1. TaVSn in Cmcm: r²SCAN states at the Fermi level per eV per atom of its element (Ta 5d) 0.55, states at the Fermi level per eV per atom of its element (V 3d) 0.92, states at the Fermi level per eV per atom of its element (Sn 5s) 0.029, states at the Fermi level per eV per atom of its element (Sn 5p) 0.12
2. Ti2Mo in C2/m: r²SCAN states at the Fermi level per eV per atom of its element (Ti 3d) 1.03, states at the Fermi level per eV per atom of its element (Mo 4d) 0.51
3. KCoTc2O8 in P-3: r²SCAN+U states at the Fermi level per eV per atom of its element (Co 3d) 0.32, states at the Fermi level per eV per atom of its element (Tc 4d) 1.15, states at the Fermi level per eV per atom of its element (O 2p) 0.26
4. TaVMo2 in P4/mmm: r²SCAN states at the Fermi level per eV per atom of its element (Ta 5d) 0.37, states at the Fermi level per eV per atom of its element (V 3d) 0.57, states at the Fermi level per eV per atom of its element (Mo 4d) 0.53
5. Cu2HfPd in No. 59: r²SCAN states at the Fermi level per eV per atom of its element (Hf 5d) 0.73, states at the Fermi level per eV per atom of its element (Pd 4d) 0.15, states at the Fermi level per eV per atom of its element (Cu 3d) 0.099
6. Au4Ba2Ge3Mg in No. 115: r²SCAN states at the Fermi level per eV per atom of its element (Ba 5d) 0.46, states at the Fermi level per eV per atom of its element (Au 5d) 0.11, states at the Fermi level per eV per atom of its element (Ge 4s) 0.041, states at the Fermi level per eV per atom of its element (Ge 4p) 0.53
7. YbSe2 in P4/nmm: r²SCAN states at the Fermi level per eV per atom of its element (Yb 5d) 0.062, states at the Fermi level per eV per atom of its element (Yb 4f) 3.58, states at the Fermi level per eV per atom of its element (Se 4p) 0.37
8. ScTi2In in Ama2: r²SCAN states at the Fermi level per eV per atom of its element (Sc 3d) 0.45, states at the Fermi level per eV per atom of its element (Ti 3d) 0.53, states at the Fermi level per eV per atom of its element (In 5s) 0.006, states at the Fermi level per eV per atom of its element (In 5p) 0.089
9. Cu3InNi4 in No. 51: r²SCAN states at the Fermi level per eV per atom of its element (Ni 3d) 0.83, states at the Fermi level per eV per atom of its element (Cu 3d) 0.17, states at the Fermi level per eV per atom of its element (In 5s) 0.067, states at the Fermi level per eV per atom of its element (In 5p) 0.26
10. Al9Cu4La11 in No. 65: r²SCAN states at the Fermi level per eV per atom of its element (La 5d) 0.74, states at the Fermi level per eV per atom of its element (La 4f) 0.093, states at the Fermi level per eV per atom of its element (Cu 3d) 0.082, states at the Fermi level per eV per atom of its element (Al 3p) 0.36
11. Se8Ta5 in No. 12: r²SCAN states at the Fermi level per eV per atom of its element (Ta 5d) 0.43, states at the Fermi level per eV per atom of its element (Se 4p) 0.073
12. AlRh8 in No. 139: r²SCAN states at the Fermi level per eV per atom of its element (Rh 4d) 1.25, states at the Fermi level per eV per atom of its element (Al 3p) 0.11
13. Ag5La6Pd in No. 65: r²SCAN states at the Fermi level per eV per atom of its element (La 5d) 1.06, states at the Fermi level per eV per atom of its element (La 4f) 0.13, states at the Fermi level per eV per atom of its element (Pd 4d) 0.18, states at the Fermi level per eV per atom of its element (Ag 4d) 0.070
14. Ni2SnTb2 in No. 127: r²SCAN states at the Fermi level per eV per atom of its element (Tb 5d) 0.56, states at the Fermi level per eV per atom of its element (Ni 3d) 0.38, states at the Fermi level per eV per atom of its element (Sn 5s) 0.028, states at the Fermi level per eV per atom of its element (Sn 5p) 0.38
15. Cr2Rh3Zn in Pmmm: r²SCAN states at the Fermi level per eV per atom of its element (Cr 3d) 1.02, states at the Fermi level per eV per atom of its element (Rh 4d) 0.72, states at the Fermi level per eV per atom of its element (Zn 3d) 0.020
16. CuAg2Zn4 in C2/m: r²SCAN states at the Fermi level per eV per atom of its element (Cu 3d) 0.063, states at the Fermi level per eV per atom of its element (Ag 4d) 0.033, states at the Fermi level per eV per atom of its element (Zn 3d) 0.006